Sn4GeSi9 [Cm], neutral v_Sn (site 4 of 4), 42-atom cell by WC (remark: doubtful: a label or description may not fit the structure that was computed) => electronic DOS in a window of about ±0.4 eV centered on the Fermi energy 0.185 states/eV per atom
Y4Au4SiGe3 [Cm] by r2SCAN+SOC (remark: doubtful: the average over energy may be far from the value at the Fermi level itself, and can even change the other way) => electronic DOS in a window of about ±0.4 eV centered on the Fermi energy 0.386 states/eV per atom
Ti5Pd3 [P4/mmm], neutral v_Pd (site 2 of 2), 32-atom cell by DFT (LDA) => electronic DOS in a window of about ±0.4 eV centered on the Fermi energy 1.022 states/eV per atom
Ba2Zn4AlSn3 [C222] by DFT-PBEsol => electronic DOS in a window of about ±0.4 eV centered on the Fermi energy 0.290 states/eV per atom
Pd18Tl2In25 [C2/m], close pair by DFT-PBEsol => electronic DOS in a window of about ±0.4 eV centered on the Fermi energy 0.276 states/eV per atom, E_int of the pair (< 0 for attraction) -0.019 eV
full-Heusler MnCo2Al, Cu_Co, 6.25% Cu by mBEEF => electronic DOS in a window of about ±0.4 eV centered on the Fermi energy 0.522 states/eV per atom, DOS spin polarization near EF 46.31 %, net spin magnetization integrated over the cell 34.18 μB, highest spin magnetic moment among all atomic sites 3.013 μB
TaSnPtS6 [P1], Nb_Ta, 1 in 4 by rVV10 (remark: doubtful: it relaxed to a cell whose proportions differ from the given one's by over 8%) => electronic DOS in a window of about ±0.4 eV centered on the Fermi energy 0.288 states/eV per atom
W2Cr2CN3 [P-6m2] by r2SCAN+SOC => electronic DOS in a window of about ±0.4 eV centered on the Fermi energy 0.556 states/eV per atom
fcc iron, Sb_Fe, 1 in 27 by DFT-r2SCAN => electronic DOS in a window of about ±0.4 eV centered on the Fermi energy 0.847 states/eV per atom, DOS spin polarization near EF -67.62 %, net spin magnetization integrated over the cell 72.5 μB, highest spin magnetic moment among all atomic sites 2.941 μB
CaYSeS [R3m], neutral v_Se, 28-atom cell by DFT-PBEsol => electronic DOS in a window of about ±0.4 eV centered on the Fermi energy 0.367 states/eV per atom
V5Se4 [I4/m] by r2SCAN-L => electronic DOS in a window of about ±0.4 eV centered on the Fermi energy 0.769 states/eV per atom
Ti2As [P31m] by optB88-vdW => electronic DOS in a window of about ±0.4 eV centered on the Fermi energy 0.990 states/eV per atom
Ru3CoNi2Al6 [I4/mmm] by LAK => electronic DOS in a window of about ±0.4 eV centered on the Fermi energy 0.217 states/eV per atom
Nb2W5C7 [P-6m2], N_C (site 2 of 4), 14.3% N by SCAN+rVV10 => electronic DOS in a window of about ±0.4 eV centered on the Fermi energy 0.262 states/eV per atom
V6Ge2P [P31m], neutral Ge_V (13-fold site), 27-atom cell by DFT-HSE06 => electronic DOS in a window of about ±0.4 eV centered on the Fermi energy 0.560 states/eV per atom
Ti3Ir2Si3 [Cmcm], Ag_Ir, 1 in 12 by DFT-r2SCAN => electronic DOS in a window of about ±0.4 eV centered on the Fermi energy 0.604 states/eV per atom